First-principles data

Calculations on CaLaIr2Zn (space group #44) with r2SCAN yield a reflectance (λ = 450 nm) of 43 %, a reflectance (λ = 550 nm) of 48 %, a reflectance (λ = 633 nm) of 51 % and a reflectance (λ = 650 nm) of 51 %.
Calculations on ZrV4Mo5 (space group #123) with r2SCAN yield a reflectance (λ = 450 nm) of 56 %, a reflectance (λ = 550 nm) of 61 %, a reflectance (λ = 633 nm) of 62 % and a reflectance (λ = 650 nm) of 62 %.
With r2SCAN, we obtain for LaGa2Ge (space group #123) a reflectance (λ = 450 nm) of 72 %, a reflectance (λ = 550 nm) of 75 %, a reflectance (λ = 633 nm) of 72 % and a reflectance (λ = 650 nm) of 71 %.
With r2SCAN, we obtain for CaY2Cu6 (space group P6/mmm) a reflectance (λ = 450 nm) of 47 %, a reflectance (λ = 550 nm) of 60 %, a reflectance (λ = 633 nm) of 73 % and a reflectance (λ = 650 nm) of 73 %.
Calculations on La3ScSe4 (space group #65) with r2SCAN+rVV10 yield a reflectance (λ = 450 nm) of 13 %, a reflectance (λ = 550 nm) of 20 %, a reflectance (λ = 633 nm) of 42 % and a reflectance (λ = 650 nm) of 49 %.
With r2SCAN, we obtain for LaIrIn4 (space group #51) a reflectance (λ = 450 nm) of 52 %, a reflectance (λ = 550 nm) of 61 %, a reflectance (λ = 633 nm) of 59 % and a reflectance (λ = 650 nm) of 59 %.
Calculations on WC-type hafnium monosulfide with r2SCAN yield a reflectance (λ = 450 nm) of 44 %, a reflectance (λ = 550 nm) of 48 %, a reflectance (λ = 633 nm) of 51 % and a reflectance (λ = 650 nm) of 50 %.
With r2SCAN, we obtain for BaCaPd4In2 (space group #187) a reflectance (λ = 450 nm) of 41 %, a reflectance (λ = 550 nm) of 52 %, a reflectance (λ = 633 nm) of 52 % and a reflectance (λ = 650 nm) of 54 %.
With r2SCAN, we obtain for La2MgPd5 (space group #107) a reflectance (λ = 450 nm) of 43 %, a reflectance (λ = 550 nm) of 45 %, a reflectance (λ = 633 nm) of 50 % and a reflectance (λ = 650 nm) of 51 %.
Calculations on MgIn2Ge (space group #123) with r2SCAN yield a reflectance (λ = 450 nm) of 83 %, a reflectance (λ = 550 nm) of 81 %, a reflectance (λ = 633 nm) of 81 % and a reflectance (λ = 650 nm) of 82 %.
With r2SCAN, we obtain for OsTe2 (space group Pa-3) a reflectance (λ = 450 nm) of 47 %, a reflectance (λ = 550 nm) of 47 %, a reflectance (λ = 633 nm) of 44 % and a reflectance (λ = 650 nm) of 43 %.
Calculations on La4Zn3Al (space group #166) with r2SCAN yield a reflectance (λ = 450 nm) of 64 %, a reflectance (λ = 550 nm) of 62 %, a reflectance (λ = 633 nm) of 59 % and a reflectance (λ = 650 nm) of 59 %.
Calculations on AgZnIn3 (space group P21/m) with r2SCAN yield a reflectance (λ = 450 nm) of 84 %, a reflectance (λ = 550 nm) of 84 %, a reflectance (λ = 633 nm) of 85 % and a reflectance (λ = 650 nm) of 85 %.
Calculations on Y4IrPd3 (space group P4/mmm) with r2SCAN yield a reflectance (λ = 450 nm) of 35 %, a reflectance (λ = 550 nm) of 47 %, a reflectance (λ = 633 nm) of 57 % and a reflectance (λ = 650 nm) of 59 %.
Calculations on Ni2In-type Cu2In with r2SCAN yield a reflectance (λ = 450 nm) of 70 %, a reflectance (λ = 550 nm) of 71 %, a reflectance (λ = 633 nm) of 65 % and a reflectance (λ = 650 nm) of 64 %.
With r2SCAN, we obtain for Ta3Mo5 (space group #10) a reflectance (λ = 450 nm) of 57 %, a reflectance (λ = 550 nm) of 56 %, a reflectance (λ = 633 nm) of 59 % and a reflectance (λ = 650 nm) of 60 %.